Simulation summary

## TiMoWO9 (P4mm)
LDA results
net magnetization: 0.00 μB per atom

## Pb₄SbAsBr₂ (I4̄m2, no. 119), +1.5% biaxial strain in the (001) plane
r2SCAN results
E(ε) − E(0): 4.081 meV/atom
half-trace of the in-plane stress tensor (compression negative): 1.312 GPa

## AuPdNiGa (Pmmm, no. 47)
OFR2 results
density of states within about 0.2 eV of the Fermi energy: 0.363 states/eV per atom
avg. Fermi velocity vF: 2.451 10⁵ m/s

## ordered Zr₀.₅Ti₀.₅B (P2₁/c, no. 14)
r2SCAN results
volume: 12.2 Å³ per atom

## Zr₂CrMnCo₂ (Cmcm, no. 63), +1.5% biaxial strain in the (100) plane
PBEsol results
remark: doubtful
distance from Cr to its farthest first-shell neighbor: 2.466 Å
lattice strain perpendicular to the (100) planes: -0.976 %

## AgAuS₂ (C2/m, no. 12)
r2SCAN+D3(BJ) results
volume: 20.0 Å³ per atom

## MgCdZn₂O₄ (Cmmm, no. 65)
rSCAN results
CBM effective mass: 0.22 m_0

## KPrS₂ (R3̄m, no. 166)
r2SCAN+SOC results
net magnetization: 0.50 μB per atom

## half-Heusler MgCuSb, +3% biaxial strain in the (001) plane, other dimensions held
LDA results
lowest zone-center optical phonon frequency (negative if imaginary): 153.6 cm-1

## Sc₃S (Cmcm, no. 63), -3% uniaxial strain along [010]
r2SCAN results
lattice parameter a: 3.542 Å
b: 10.63 Å
cell length c: 8.390 Å
D_calc: 3.511 g cm⁻³
⟨dNN⟩: 2.675 Å
d_min(Sc–first shell): 2.671 Å

## ordered SnS₁.₅Se₀.₅ (P1, no. 1)
HSE06+D3 results
theoretical energy gap: 1.66 eV

## SbAl4PAs4 (Imm2), at 6 GPa
GFN1-xTB (tight binding) results
volume: 21.3 Å³ per atom

## Ba₃MnSb₂O₆ (P3̄m1, no. 164)
LDA+U results
theoretical energy gap: 0.00 eV

## C₁₀H₂CuF₁₂O₄ (P1̄, no. 2)
optPBE-vdW results
remark: without LO-TO splitting
highest-frequency Γ mode without LO–TO splitting: 3181 cm-1

## thiourea (CH₄N₂S) (Pnma, no. 62), -1.2% uniaxial strain along [001]
HSE06+D3 results
remark: doubtful: the cell may not be fully relaxed
E(ε) − E(0): -0.024 meV/atom
σ (uniaxial, tension positive): 0.010 GPa

## NiAu6Al (P4/mmm)
PBEsol results
D_calc: 16.57 g cm⁻³
⟨dNN⟩: 2.798 Å
lattice parameter a: 4.032 Å
cell length c: 7.812 Å
mean bond length between the Ni site and its 12 nearest neighbours: 2.810 Å